formula & case & functional & remark & IIR per cell (E ⊥ surface) [km/mol] \\
\hline
α-cristobalite SiO2(101) surface with 4.9 single silanol groups per nm² & band of the skeletal bend at CH bonded to two C and Hf (the lower in wavenumber of 2 such; 4 modes per cell) at the reacting site after the step O-H* + HfCp2Cl2 → O-Hf(C5H5)2Cl* + HCl, simulation cell of 1.6 nm² & rev-vdW-DF2 & not checked against measurements; the product may have lower forms & 0.4 \\
bare Si(001)-2×1 & band of the antisymmetric stretch of H bonded to Ge and Si (one mode per cell) at the reacting site after the step Ge2H6(g) → Ge2H5* + H* (at neighbouring atoms of two dimers in one row (bare Si and bare Ge)), simulation cell of 2.4 nm² & rev-vdW-DF2 & not checked against measurements; the product may have lower forms & 180 \\